Calculated properties

Q: What does HSE06 ΔSCF on r2SCAN+rVV10 geometries give for a C atom (bonded to O and Mo; C-O 1.15 Å, C-Mo 1.98 Å; one of 3 alike) of intact adsorbed Mo(CO)6 on adsorbate-free β-Si3N4(0001) (coverage 0.67 per nm²) (remark: its lab check passed, but had no case like this; the surface is metastable, as it has a lower form; at best metastable, as a reacted form is lower)?
A: The EB(C 1s) (adsorbate-free surface E_vac = 0, calibrated to one experimental line) is 292.81 eV.

Q: What does HSE06 ΔSCF on r2SCAN+rVV10 geometries give for a C atom (in C7H9Mn; bonded to 2 H and 2 C) of the adsorbed product of the step O-H* + Mn(EtCp)2 → O-Mn(EtCp)* + EtCpH on α-cristobalite SiO2(101) surface with 4.9 single silanol groups per nm² (coverage 0.61 per nm²) (remark: its lab check passed, but had no case like this; the product may have lower forms)?
A: The EB(C 1s) (adsorbate-free surface E_vac = 0, calibrated to one experimental line) is 290.08 eV.

Task: estimate the PBEsol ΔSCF on r2SCAN+rVV10 geometries result for a C atom (bonded to O and 2 C, and to O of the surface) of intact adsorbed acetone on clean (-111) face of ZrO2 in the monoclinic phase (coverage 0.75 per nm²) (remark: its lab check passed, but had no case like this; a bond of the surface opens).
Answer: EB(C 1s) (adsorbate-free surface E_vac = 0, calibrated to one experimental line) 292.59 eV

Task: estimate the r2SCAN ΔSCF on r2SCAN+rVV10 geometries result for a C atom (in CH4AlO; bonded to 3 H and Al) of the adsorbed product of the step O-AlMe2* + H2O → O-AlMe(OH)* + CH4 (earlier: AlMe3 monomer binds at O-H and loses Me as CH4) on a-HfO2 (6.7 OH/nm²) (coverage 0.84 per nm²) (remark: its lab check passed, but had no case like this; one small patch, and a learned potential made the glass; the product may have lower forms).
Answer: EB(C 1s) (adsorbate-free surface E_vac = 0, calibrated to one experimental line) 288.14 eV